(10-10) Co2AlPb2 surface [P-3m1], 10.4 Å film / LDA / γ_surf: 1.69 J/m^2
(11-20) Zn2STe surface [R3m], 6.2 Å film / PBE+D3 (remark: doubtful: it includes the strain energy of another functional's geometry) / γ_surf: 0.52 J/m^2
(11-20) CuPt-ordered InGaSb2 surface, 6.7 Å film / r2SCAN+D4 (remark: doubtful: it includes the strain energy of another functional's geometry) / γ_surf: 0.58 J/m^2
(1 1 0) B11 TiCu surface, 8.8 Å film / GGA-PBE / γ_surf: 1.79 J/m^2
(0 0 1) orthorhombic chromium monoboride surface, 7.3 Å film / MACE-MPA-0 (machine-learned potential) / γ_surf: 3.59 J/m^2
TaN [P63/mmc], (10-10) surface, 10.2 Å film / AM05 (remark: doubtful: it includes the strain energy of another functional's geometry) / γ_surf: 2.68 J/m^2
(1 1 0) rock-salt stannous selenide surface [Fm-3m], 8.4 Å film / GGA-PBE (remark: doubtful: it includes the strain energy of another functional's geometry) / γ_surf: 0.23 J/m^2
(1 0 0) HfTiSi2 surface [Pmn21], 7.4 Å film / GGA-PBE (remark: doubtful: it includes the strain energy of another functional's geometry) / γ_surf: 1.88 J/m^2
(1 0 0) TiVSi2 surface [Immm], 5.1 Å film / PET-OMat-S (machine-learned potential) / γ_surf: 1.79 J/m^2
(0 0 1) HfTa2Ge2Si4 surface [C222], 20.1 Å film / PET-OMat-S (machine-learned potential) / γ_surf: 2.05 J/m^2
SrBiSbO6 [P312], (11-20) surface, 10.9 Å film / PET-OMat-S (machine-learned potential) / γ_surf: 1.02 J/m^2
GaBP2 [P3m1], (11-20) surface, 3.5 Å film / PET-OMAD-S (machine-learned potential) / γ_surf: 0.62 J/m^2
ZrN (zirconium(III) nitride) [P63/mmc], (10-10) surface, 5.5 Å film / WC (remark: doubtful: it includes the strain energy of another functional's geometry) / γ_surf: 2.26 J/m^2
Zr2Si (dizirconium silicide) [I4/mcm], (1 0 1) surface, 8.2 Å film / RPBE (remark: doubtful: it includes the strain energy of another functional's geometry) / γ_surf: 1.83 J/m^2
(1 0 0) rutile titanium(IV) oxide surface [P42/mnm], 4.6 Å film / LDA / γ_surf: 1.11 J/m^2; vs measured: TiO2 (rutile, P42/mnm): mean surface energy = 2.2 J/m² (surface enthalpy)
(11-20) AgIn surface [P-6m2], 8.1 Å film / PET-OMat-S (machine-learned potential) / γ_surf: 0.41 J/m^2
(1 0 0) Al3As2Bi surface [I-4m2], 4.2 Å film / LAK (remark: doubtful: it includes the strain energy of another functional's geometry) / γ_surf: 0.53 J/m^2
NbRu2Al [Fm-3m], (110) surface, 6.6 Å film / GGA-PBEsol (remark: doubtful: it includes the strain energy of another functional's geometry) / γ_surf: 2.82 J/m^2
(1 0 0) TaWSi4 surface [Cmmm], 6.9 Å film / GGA-PBEsol / γ_surf: 2.48 J/m^2
(1 1 1) NaTl-type LiZn surface [Fd-3m], 10.7 Å film / PET-MAD-S 1.6 (machine-learned potential) / γ_surf: 0.67 J/m^2
Bi2Sb2S3Te3 [Cm], (010) surface, 8.3 Å film / PET-OMAD-S (machine-learned potential) / γ_surf: 0.28 J/m^2
HgZnS2 [P3m1], (11-20) surface, 6.0 Å film / PET-OMat-S (machine-learned potential) / γ_surf: 0.21 J/m^2
(1 0 0) Ga2SeS surface [Pmn21], 9.3 Å film / PET-OMat-S (machine-learned potential) / γ_surf: 0.46 J/m^2
(0 1 0) HfTiSi4 surface [Amm2], 5.4 Å film / SevenNet-l3i5 (machine-learned potential) / γ_surf: 2.02 J/m^2
(0 0 1) bct indium metal surface, 10.8 Å film / PBE+D3(BJ) (remark: doubtful: it includes the strain energy of another functional's geometry) / γ_surf: 0.67 J/m^2; vs measured: In (I4/mmm): mean surface energy = 0.674 J/m² (high temperature, near melting point)
(0 1 0) CrPd3Co2O6 surface [C2/m], 4.3 Å film / GGA-PBEsol / γ_surf: 1.57 J/m^2
(1 0 0) PbFCl-type SrFCl surface, 4.2 Å film / MACE-MPA-0 (machine-learned potential) / γ_surf: 0.19 J/m^2
(11-20) δ-tungsten mononitride surface, 5.7 Å film / SevenNet-0 (machine-learned potential) / γ_surf: 1.11 J/m^2
(11-20) WC-type niobium(III) nitride surface, 7.3 Å film / GGA-PBEsol / γ_surf: 3.21 J/m^2
(1 0 0) Cd2HgTe3 surface [I-4m2], 9.4 Å film / Stillinger-Weber (force field) / γ_surf: 0.53 J/m^2
PbSnSe2 [R-3m], (11-20) surface, 4.3 Å film / GGA-PBE / γ_surf: 0.15 J/m^2
(0 1 0) InGaPAs surface [Cm], 6.2 Å film / GGA-PBE / γ_surf: 0.49 J/m^2